Simulation summary

Q: What does hybrid DFT (HSE06) give for Al on Ti's site in ZnTi(BO3)2 (P21/c) (remark: further charges may be stable)?
A: The (0/-1) thermodynamic transition level above the valence band edge is 0.80 eV and the (0/-1) thermodynamic transition level below the conduction band edge is 3.59 eV.

Task: estimate the r2SCAN+U result for a (100) slab of orthorhombic CsMn2V2O7Cl (Pma2, no. 28) (outermost layer a half layer of Mn2Cl, subsurface O).
Answer: average surface energy 0.78 J/m² and isotropic part of the mean tensile surface stress -0.1 N/m